Crystal; Symmetry; Method; Remark; Energy of formation [eV/atom]; measured
Hg2 Mg2 Sr1; I4/mmm; MS-PBEl; -; -0.47; -
Ca1 Ga1 Ir2 Y1; Imm2; SCAN; doubtful: it includes the strain energy of another functional's geometry; -0.84; -
Y3Ga2InN6; C2/m; PET-MAD-S 1.6 (machine-learned potential); -; -0.96; -
Cd2Zn3S4Te; R3m; PET-OMAD-S (machine-learned potential); -; -0.61; -
S3 Se3 Sn1 Zr2; P3m1; HSE06+D3(BJ); doubtful: it includes the strain energy of another functional's geometry; -1.27; -
BiAsTe2S; P2/m; revTPSS; doubtful: it includes the strain energy of another functional's geometry; -0.16; -
Ba2Pd2TeSe; C2/m; SevenNet-0 (machine-learned potential); -; -1.21; -
S8 Ti1 W1 Zr2; C2/m; HSE06; -; -1.29; -
In6PAs4Sb; Pmm2; PBEsol; -; -0.16; -
Mn1 Ni1 Pt1 Sc1; F-43m; MS2; -; -0.57; -
Ag1 Mg1 Zr1; P4/nmm; r2SCAN; -; -0.14; -
Mo1 Nb1 Ta1 W1; P4mm; HSE06; -; -0.12; -
Ag1 Cd1 Y2; Fm-3m; r2SCAN; -; -0.37; -
sodium hydroselenide; R3m; RPA@r2SCAN; doubtful: it includes the strain energy of another functional's geometry; -0.73; NaHSe (II, R-3m): formation enthalpy -116.3 kJ/mol
Pb4SnSSe4; R3m; r2SCAN; -; -0.62; -
BaTiV2O8; C2/m; MS0; doubtful: it includes the strain energy of another functional's geometry; -2.93; -
InGe2; C2/m; LDA; -; 0.25; -
P2 Sn2 Te5; P-3m1; BEEF-vdW; -; 0.04; -
Sn2 Sr1 Te3; P-3m1; BLYP; -; -0.84; -
Co1 Rh1 Zr2; P4/mmm; MACE-MPA-0 (machine-learned potential); -; -0.52; -
Al1 Bi1 Cu1; P6_3mc; r2SCAN; -; 0.18; -
Ag2 Ba1 Ge2; I4/mmm; BEEF-vdW; -; -0.33; -
Ba2SrLa4O9; R3; MACE-MPA-0 (machine-learned potential); -; -3.21; -
Nb1 Si4 Ti1; C2/m; PBEsol; -; -0.51; -